Simulation summary

With DFT (r2SCAN), we obtain for MnNi$_{5}$Pt$_{6}$ (space group Cmmm) an average volume of manganese atoms by Bader partitioning of 9.5 Å³, an average volume of nickel atoms by Bader partitioning of 10.1 Å³ and an average volume of platinum atoms by Bader partitioning of 16.8 Å³.
With DFT (r2SCAN), we obtain for InTi$_{4}$N$_{2}$S (space group P$\bar{6}$m2) an average volume of indium atoms by Bader partitioning of 25.6 Å³, an average volume of titanium atoms by Bader partitioning of 9.5 Å³, an average volume of nitrogen atoms by Bader partitioning of 12.0 Å³ and an average volume of sulfur atoms by Bader partitioning of 18.3 Å³.
Calculations on K$_{2}$BiCrSe$_{4}$ (space group P2/m) with r²SCAN+rVV10 yield an average volume of potassium atoms by Bader partitioning of 21.5 Å³, an average volume of bismuth atoms by Bader partitioning of 23.2 Å³, an average volume of chromium atoms by Bader partitioning of 11.8 Å³ and an average volume of selenium atoms by Bader partitioning of 34.1 Å³.
With r²SCAN+rVV10, we obtain for C$_{20}$H$_{10}$O$_{2}$ (space group C2/c) an average volume of carbon atoms by Bader partitioning of 10.1 Å³, an average volume of hydrogen atoms by Bader partitioning of 6.9 Å³ and an average volume of oxygen atoms by Bader partitioning of 13.5 Å³.